DFT results

compound, space group, functional, convex hull distance ΔE_hull [meV per atom], mass density [g/cm^3]
K2Ti3Cl9, No. 2, r²SCAN+U+rVV10, 117, 2.51
BaLaCoO4, No. 19, r²SCAN+U, 0.0, 6.25